DFT results

At the ωB97X-D3(BJ) level, gaseous SiF(NMe2)3 (name: tris(dimethylamino)fluorosilane) shows a Hirshfeld charge of the silicon atom of 0.49 e, a Hirshfeld charge of the fluorine atom of -0.21 e and a Hirshfeld fragment charge of each dimethylamide ligand of -0.09 e.
According to ωB97X-D3(BJ), gaseous SiCl2(C2H4)⁻ (doublet, rearranged, anion of: dichloro(ethylene)silicon) has a Hirshfeld charge of the silicon atom of -0.05 e, a lowest Cl Hirshfeld atomic charge of -0.33 e, a most positive stockholder (Hirshfeld) charge of any Cl atom of -0.31 e, an integrated spin density on the Si atom (Hirshfeld partitioning) of 0.10 and a Hirshfeld spin population on each Cl atom of 0.01.
According to ωB97X-D3(BJ), gaseous SiHFCl2⁺ (doublet, cation of: dichlorofluorosilane) has a Hirshfeld charge of the silicon atom of 0.61 e, a Hirshfeld charge of the hydrogen atom of 0.02 e, a Hirshfeld charge of the fluorine atom of -0.12 e, a Hirshfeld net atomic charge on each chlorine of 0.24 e, an integrated spin density on the Si atom (Hirshfeld partitioning) of 0.01 and an integrated spin density on the H atom (Hirshfeld partitioning) of 0.00.
At the ωB97X-D3(BJ) level, gaseous SiF3(Me-amd)⁻ (doublet, anion of: (N,N'-dimethylacetamidinato)trifluorosilane) (remark: the ion is at best metastable) shows a Hirshfeld charge of the silicon atom of 0.46 e, a lowest F Hirshfeld atomic charge of -0.29 e, a most positive stockholder (Hirshfeld) charge of any F atom of -0.26 e, a Hirshfeld charge on the N,N'-dimethylacetamidinato ligand of -0.65 e, an integrated spin density on the Si atom (Hirshfeld partitioning) of 0.05 and a Hirshfeld spin population on each F atom of 0.00.